Computed values

potassium gold telluride KAuTe (Pmma), gap: HSE06, wavelength: 589, thickness: 500
functional: an independent-particle absorption spectrum (r²SCAN+rVV10, shifted to HSE06's gap)
remark: on HSE06's gap
absorption coefficient at 589 nm: 0.00 per μm
limiting solar efficiency of a film 500 nm thick: 2.6 %
refractive index at 589 nm: 2.65
birefringence at 589 nm: 0.974

Rb2Ge2Se5 (Cmcm)
functional: r²SCAN+rVV10 with independent particles and HSE06's gap
absorption coefficient at 589 nm: 0.00 per μm

RbICl (I4/mmm), gap: HSE06, wavelength: 589, thickness: 500
functional: an independent-particle absorption spectrum (r²SCAN+rVV10, shifted to HSE06's gap)
remark: on HSE06's gap
absorption coefficient at 589 nm: 0.00 per μm
limiting solar efficiency of a film 500 nm thick: 1.2 %
refractive index at 589 nm: 2.07
birefringence at 589 nm: 1.062

BaKPS4 (Pnma)
functional: r²SCAN+rVV10 with independent particles and HSE06's gap
absorption coefficient at 589 nm: 0.00 per μm

niobium oxide dibromide (C2/m), gap: HSE06, wavelength: 589, thickness: 500
functional: r²SCAN with independent particles and HSE06's gap
absorption coefficient at 589 nm: 1.14 per μm
limiting solar efficiency of a film 500 nm thick: 9.9 %
electronic permittivity by independent particles: 5.73

rubidium lithium lead telluride RbLiPb2Te3 (R3m), gap: HSE06, wavelength: 589, thickness: 500
functional: an independent-particle absorption spectrum (r²SCAN+rVV10, shifted to HSE06's gap)
remark: on HSE06's gap
absorption coefficient at 589 nm: 6.32 per μm
limiting solar efficiency of a film 500 nm thick: 21.8 %
refractive index at 589 nm: 4.02
birefringence at 589 nm: 0.403

Ba3B2Se6 (R-3c)
functional: r²SCAN+rVV10 with independent particles and HSE06's gap
absorption coefficient at 589 nm: 0.00 per μm

mixed-valence perovskite AuCsCl3, gap: HSE06, wavelength: 589, thickness: 30
functional: an independent-particle absorption spectrum (r²SCAN, shifted to HSE06's gap)
remark: on HSE06's gap
absorption coefficient at 589 nm: 42.97 per μm
limiting solar efficiency of a film 30 nm thick: 24.5 %
refractive index at 589 nm: 2.55
birefringence at 589 nm: 0.947

cesium osmium tungsten oxide Cs2OsWO8 (I-42m), gap: HSE06, wavelength: 589, thickness: 500
functional: an independent-particle absorption spectrum (r²SCAN, shifted to HSE06's gap)
remark: on HSE06's gap
absorption coefficient at 589 nm: 0.00 per μm
limiting solar efficiency of a film 500 nm thick: 14.5 %
refractive index at 589 nm: 2.19
birefringence at 589 nm: 0.200

cadmium selenocyanate (P21/c), gap: HSE06, wavelength: 589, thickness: 500
functional: an independent-particle absorption spectrum (r²SCAN, shifted to HSE06's gap)
remark: on HSE06's gap
absorption coefficient at 589 nm: 0.00 per μm
limiting solar efficiency of a film 500 nm thick: 0.0 %
refractive index at 589 nm: 2.08
birefringence at 589 nm: 0.452
Abbe number: 18.7

Sn3BrF5 (P21/c)
functional: r²SCAN with independent particles and HSE06's gap
absorption coefficient at 589 nm: 0.00 per μm

cesium tin sulfide Cs2Sn2S5 (C2/c)
functional: r²SCAN+rVV10 with independent particles and HSE06's gap
absorption coefficient at 589 nm: 0.00 per μm